First-principles data

- amorphous indium-gallium oxide (1:5 In:Ga), O atom (bonded to 1 In and 2 Ga at 1.89 to 2.17 Å), defect-free, melt-quenched sample 4: r²SCAN with semicore states (remark: such values missed their lab check; a learned potential made the glass) oxygen-17 quadrupolar coupling C_Q 3.83 MHz